Calculated properties

Within DFT (PBEsol), CGa3N3Si [Pm] (remark: without LO-TO splitting) is found to have a highest phonon wavenumber at q = 0 (without LO–TO splitting) of 792 cm⁻¹. PRuSe [P2_1/c] (under biaxial strain of +2.25% in the (001) plane, other dimensions fixed) was studied in DFT (PBEsol) (remark: without LO-TO splitting), where its highest phonon wavenumber at q = 0 (without LO–TO splitting) equals 360 cm⁻¹. Within OFR2, Hf2ZrN (hafnium zirconium nitride) [Cmmm] is found to have a formation energy per atom of -1.08 eV per atom. Within GLLB-SC, BiN2SbSr6 [Fm-3m] is found to have an electron band mass of 0.25 m_e. Within hybrid DFT (HSE06), the W-Ag compound W5Ag [Cmmm] is found to have a formation energy per atom of 0.53 eV per atom. Within rSCAN, Zr2CO [Pmma] (on the lattice of Zr2CN) is found to have a density of states within about 0.2 eV of the Fermi energy of 0.246 states/eV per atom. BeCd4SSe4 [Imm2] was studied in DFT (PBEsol), where its frequency of the lowest Γ-point optical mode (negative values denote imaginary frequencies) equals 31.99 cm⁻¹. the Mo-Ru compound MoRu3 [Pmm2] was studied in MS-PBEl (remark: doubtful: it includes the strain energy of another functional's geometry), where its formation energy per atom equals -0.02 eV per atom.